When orthorhombic Sm$_{2}$Ni$_{2}$In (Cmmm, no. 65) is calculated with r2SCAN meta-GGA, the E$_{f}$ is -0.50 eV atom⁻¹. When monoclinic MnCo$_{3}$As$_{4}$ (P2/m, no. 10) is calculated with r²SCAN with spin–orbit coupling, the orbital moment μ$_{L}$ of Mn for b-axis magnetisation is 0.022 Bohr magnetons and the m$_{orb}$(Mn) for M ∥ [0.04 0 1] is 0.024 Bohr magnetons. When W incorporated on the Ga sublattice in monoclinic Ga$_{2}$O$_{3}$ (Wyck. 4i, x/a = 0.34, y/b = 0, z/c = 0.19) is calculated with r²SCAN with HSE06 band edges, the (+3/+2) thermodynamic transition level above the valence band edge is 1.98 eV, the (+3/+2) thermodynamic transition level below the conduction band edge is 2.20 eV, the (+2/+1) thermodynamic transition level above the valence band edge is 3.09 eV, the (+2/+1) thermodynamic transition level below the conduction band edge is 1.09 eV, the (+1/0) thermodynamic transition level above the valence band edge is 4.05 eV and the (+1/0) thermodynamic transition level below the conduction band edge is 0.12 eV. We ran r²SCAN with spin–orbit coupling on tetragonal Ni$_{2}$Pt$_{3}$Zn (P4/mmm, no. 123) and found that its orbital moment of Ni for c-axis magnetisation is 0.057 Bohr magnetons and its Ni orbital moment for magnetization along the a axis is 0.024 Bohr magnetons. When tetragonal Ni$_{12}$IrZn$_{3}$ (P4/mmm, no. 123) is calculated with r2SCAN meta-GGA, the electric field gradient (EFG) V$_{zz}$ at iridium nuclei is -2.88 ×10²¹ V/m², the η$_{Q}$(Ir) is 0.00, the magnitude of C$_{Q}$(Ir) is 56.9 MHz and the highest NQR transition frequency for Ir is 28.5 MHz. We ran r²SCAN with HSE06 band edges on Ge incorporated on the B sublattice in orthorhombic PbB$_{4}$O$_{7}$ (Pmn2$_{1}$, no. 31) (Wyckoff 4b, (x, y, z) = (0.12, 0.67, 0.49)) (remark: further charges may be stable) and found that its (-1/-3) thermodynamic transition level below the conduction band edge is 0.07 eV. When the 197Au Mössbauer spectrum of Ca2CuAu (P21/m) is calculated with r2SCAN meta-GGA, the nuclear quadrupole splitting of Au is 1.74 mm/s, the electric field gradient (EFG) V$_{zz}$ at gold nuclei is 15.1 ×10²¹ V/m² and the η$_{Q}$(Au) is 0.71. When ScSnO2 (R-3m) is calculated with r2SCAN meta-GGA, the daylight transmission at 10 nm thickness is 67 %.